With rev-vdW-DF2, we obtain for the phase change BiF5 (solid) → BiF5 (gas) (chain structure, space group I4/m, 1 formula unit per primitive cell) (remark: this method missed its lab check on differences between like compounds; probably too high, as the crystal has no thermal expansion or disorder; the crystal's bond lengths may be wrong, to judge by measurements) a sublimation entropy at 298 K and 1 bar of 185 J/(mol K).